Computed values

According to r2SCAN meta-GGA, Ac₄CoCl₅ (space group #71) has a volume of 31 Å3/atom.
According to HISS+SOC, Mg₃Y₂CuAu (space group #38) has a volume of 23 Å3/atom.
At the PET-OMat-S (machine-learned potential) level, Ca3NiIn3Ge2 (space group P-62m) shows a volume of 23 Å3/atom.
At the HSE06 hybrid DFT level, ordered Mg₀.₂₅Zn₀.₇₅CN₂ (space group #5) shows a volume of 14 Å3/atom.
According to DFT (PBEsol), Au5Al (space group P-62m) has a volume of 17 Å3/atom.
At the optB88-vdW level, Zr₂VCo₃ (space group #166) shows a volume of 14 Å3/atom.
At the MACE-MPA-0+D3(BJ) (machine-learned potential) level, ordered InAlTe₂.₅S₀.₅ (space group #8) shows a volume of 30 Å3/atom.
According to EAM (force field), TiAl₅ (space group #12) has a volume of 17 Å3/atom.
At the DFT (PBEsol) level, Hf₂Ta₂CN₃ (space group #164) shows a volume of 11 Å3/atom.
According to r2SCAN meta-GGA, Cs2YbBr3Cl (space group Immm) has a volume of 39 Å3/atom.
According to PET-MAD-S 1.6 (machine-learned potential), Ta4GaB (space group P4/mcc) has a volume of 15 Å3/atom.
At the EAM (force field) level, PtCu₆ (space group #148) shows a volume of 12 Å3/atom.
At the MACE-MPA-0 (machine-learned potential) level, Zr₂Ta₃C₅ (space group #139) shows a volume of 12 Å3/atom.
At the r2SCAN+D3(BJ) level, La4Al2O (space group I4/mmm) shows a volume of 28 Å3/atom.
At the r2SCAN meta-GGA level, MnCo₂Ge (space group #139) shows a volume of 11 Å3/atom.
At the DFT (PBEsol) level, Y4CoPd (space group C2/c) shows a volume of 24 Å3/atom.